{"formula": "cubic Zn4B6O13", "sg": "#217", "xc": "Boltzmann equation in the hybrid HSE06", "mean width of the phonons, as a share of their frequency, at 300 K by the Boltzmann equation in HSE06 [%]": 0.81}
{"formula": "CuPt-ordered Ga0.5Al0.5As", "sg": "#160", "xc": "full matrix elements in PBEsol, on HSE06's bands", "electron mobility from full matrix elements [cm²/(V s)]": 4700, "hole mobility from full matrix elements [cm²/(V s)]": 270}
{"formula": "tetragonal Sc2SiTe", "sg": "#141", "xc": "r2SCAN", "formation energy [eV per atom]": -1.02}
{"formula": "monoclinic Cu2HgSnTeS3", "sg": "#8", "case": "temperature: 300, mass of: Hg, mass: 69.7", "xc": "Boltzmann equation in r2SCAN, with Hg's mass set to 69.7", "mean width of the phonons, as a share of their frequency, at 300 K by the Boltzmann equation in r2SCAN, with one element's mass changed [%]": 3.87, "share of the lattice thermal conductivity that is tunnelling between modes at 300 K by the Boltzmann equation in r2SCAN, with one element's mass changed [%]": 4.23, "share of the heat-carrying phonons' scattering that is by four-phonon collisions at 300 K by the Boltzmann equation in r2SCAN, with one element's mass changed [%]": 30.9, "free path beyond which half of the heat is carried at 300 K by the Boltzmann equation in r2SCAN, with one element's mass changed [nm]": 66.8}